DFT results

Calculations on CoPtSi [F-43m] (on the lattice of IrPtSi) with r2SCAN meta-GGA yield an electronic density of states near the Fermi level (within about 0.2 eV) of 0.486 states/eV per atom, an average electron speed at the Fermi level of 5.767 10⁵ m/s, a degree of spin polarisation around EF of -51.05 % and a largest on-site spin moment of 0.580 Bohr magnetons.

Calculations on SrPd2SiAs [I4mm, no. 107] with r2SCAN meta-GGA yield an electronic density of states near the Fermi level (within about 0.2 eV) of 0.434 states/eV per atom.

Calculations on W2NiAl3 [R-3m, no. 166] (-1.5% uniaxial strain along [0001]) with HSE06 hybrid DFT yield an electronic density of states near the Fermi level (within about 0.2 eV) of 0.285 states/eV per atom, an E_strained − E_unstrained of 4.351 meV per atom and a longitudinal stress in uniaxial tension (+) or compression (−) of -6.922 GPa.

With rev-vdW-DF2, we obtain for Ga4BP4Sb [R3m] (at 9 GPa) an electronic density of states near the Fermi level (within about 0.2 eV) of 0.113 states/eV per atom.

Calculations on Cu3Ag [I4/mmm, no. 139] with optB88-vdW yield an electronic density of states near the Fermi level (within about 0.2 eV) of 0.290 states/eV per atom and an average electron speed at the Fermi level of 11.06 10⁵ m/s.

With HSE06 hybrid DFT, we obtain for NbPt2 [Cmcm, no. 63] an electronic density of states near the Fermi level (within about 0.2 eV) of 0.327 states/eV per atom.

With DFT (PBEsol), we obtain for Pt2CuZn5 [I4/mmm] an electronic density of states near the Fermi level (within about 0.2 eV) of 0.313 states/eV per atom.

Calculations on ordered ScSe0.5Te0.5 [R3m, no. 160] with DFT-LDA yield an electronic density of states near the Fermi level (within about 0.2 eV) of 0.666 states/eV per atom and an average electron speed at the Fermi level of 2.953 10⁵ m/s.

Calculations on CoSn2 [Fm-3m] (+1% biaxial strain in the (001) plane, other dimensions held) with HSE06 hybrid DFT yield an electronic density of states near the Fermi level (within about 0.2 eV) of 0.426 states/eV per atom, an average electron speed at the Fermi level of 7.764 10⁵ m/s, an E_strained − E_unstrained of 2.767 meV per atom and a mean in-plane normal stress in the tension-positive convention of 2.296 GPa.

With DFT (PBEsol), we obtain for Sc3CuIn3Si2 [P-62m] an electronic density of states near the Fermi level (within about 0.2 eV) of 0.584 states/eV per atom, a modulus of rigidity (Hill average) of 45.61 GPa, an aggregate Young's modulus Y (VRH) of 117.3 GPa, a C11 of 145.0 GPa, a C12 of 69.06 GPa and a C13 of 63.30 GPa.

Calculations on Ag2ZnSn [I-4m2, no. 119] with optB88-vdW yield an electronic density of states near the Fermi level (within about 0.2 eV) of 0.358 states/eV per atom and an average electron speed at the Fermi level of 9.764 10⁵ m/s.

With HISS, we obtain for PtNiGe2Si2 [R-3m, no. 166] (-1.2% uniaxial strain along [0001]) an electronic density of states near the Fermi level (within about 0.2 eV) of 0.250 states/eV per atom, an E_strained − E_unstrained of 1.024 meV per atom and a longitudinal stress in uniaxial tension (+) or compression (−) of -1.960 GPa.

Calculations on Mo2GaC MAX phase [P6_3/mmc, no. 194] (+2% uniaxial strain along [1-100], other dimensions held) with AM05 yield an electronic density of states near the Fermi level (within about 0.2 eV) of 0.571 states/eV per atom, an E_strained − E_unstrained of 4.800 meV per atom and a longitudinal stress in uniaxial tension (+) or compression (−) of 6.173 GPa.

Calculations on Li2BaBiP [I4mm, no. 107] with r2SCAN meta-GGA yield an electronic density of states near the Fermi level (within about 0.2 eV) of 0.064 states/eV per atom.

With r2SCAN+SOC, we obtain for MgTiAg4 [Cmmm] an electronic density of states near the Fermi level (within about 0.2 eV) of 0.438 states/eV per atom.

With SCAN, we obtain for NiAs-type aluminum arsenide [P6_3/mmc, no. 194] an electronic density of states near the Fermi level (within about 0.2 eV) of 0.163 states/eV per atom, an average electron speed at the Fermi level of 7.405 10⁵ m/s and an energy difference ΔE with respect to the zincblende phase of 303.9 meV per atom.